the gas-phase ligand exchange Mo((CH3)3CN)2(N(CH3)2)2 + SiH(CH3)3 → MoH((CH3)3CN)2(N(CH3)2) + Si(CH3)3(N(CH3)2) / r2SCAN-D4//ωB97X-D3(BJ) (remark: not checked against measurements) / enthalpy of the singlet transition state relative to the separated reactants at 298 K 61.3 kJ/mol
gas-phase metathesis Ni(C3H5)(C5H5) + SiH(CH3)3 → NiH(C5H5) + Si(CH2CHCH2)(CH3)3 / PBE0-D3(BJ)//ωB97X-D3(BJ) (remark: not checked against measurements) / H(TS) − H(separated reactants) at 298 K on the triplet (S = 1) surface 106.6 kJ/mol
protonolysis reaction NiCl2(g) + HBr(g) → NiBrCl(g) + HCl(g) / PBE0-D3(BJ)//ωB97X-D3(BJ) (remark: the same calculation in ωB97M-V missed its lab check on activation energies; the saddle lies below the separated products) / H(TS) − H(separated reactants) at 298 K on the triplet (S = 1) surface -39.2 kJ/mol
the gas-phase protolysis MoCl4 + H2O2 → Mo(OOH)Cl3 + HCl / PW6B95-D3(BJ)//ωB97X-D3(BJ) (remark: the same calculation in ωB97M-V missed its lab check on activation energies) / H(TS) − H(separated reactants) at 298 K on the triplet (S = 1) surface 8.0 kJ/mol
gas-phase abstraction Ru(cod)(CO)3 + CH3 → Ru(cyclo[CH2CH2CHCHCH2CHCHCH])(CO)3 + CH4, cod: 1,5-cyclooctadiene / PBE0-D3(BJ)//ωB97X-D3(BJ) (remark: the same calculation in ωB97M-V missed its lab check on activation energies) / activation enthalpy at 298 K relative to the separated reactants on the doublet surface 15.6 kJ/mol
the gas-phase reaction RuCl3 + SiH4 → RuHCl2 + SiH3Cl / CCSD(T)//PBE0-D3(BJ) (remark: not checked against measurements; the program warned about an electronic state; the reactants first form a complex; oxidative addition wasn't searched) / apparent enthalpy barrier of the single step at 298 K, relative to infinitely separated reactants -23.3 kJ/mol
gas-phase ligand exchange Ru(CH3)Cp(CO)2 + SiH3N(CH3)2 → Ru(N(CH3)2)Cp(CO)2 + SiH3CH3 / PBE0-D3(BJ)//ωB97X-D3(BJ) (remark: not checked against measurements) / enthalpy of the singlet transition state relative to the separated reactants at 298 K 235.6 kJ/mol
the gas-phase protolysis Rh(CH2CHCH2)(CO)2 + CH3C(O)OH → Rh(CH3C(O)O)(CO)2 + CH3CHCH2 / PW6B95-D3(BJ)//ωB97X-D3(BJ) (remark: the same calculation in ωB97M-V missed its lab check on activation energies; part of the path wasn't followed, so the barrier may be higher) / enthalpy of the singlet transition state relative to the separated reactants at 298 K 68.7 kJ/mol